{"compound": "interstitial O near the a-SiO2/a-InGaZnO4 interface", "system": "a-InGaZnO4, distance to interface 1: 5.7 Å, bonded neighbors at q = +2: 1 In, 1 O, 1 Zn, at q = -2: 2 Ga, 1 In, 1 Zn", "method": "DFT-r2SCAN", "remark": "one site in one model; the glass itself may hold the carrier; includes a wider rearrangement of the stack; the defect moves or rebonds away from this site; not converged with the cell's size; its depth differs with its charge; the same calculation in HSE06 missed its lab check", "trap energy E_T − E_V for the 0/-2 transition, with respect to the a-InGaZnO4 valence band [eV]": 0.99}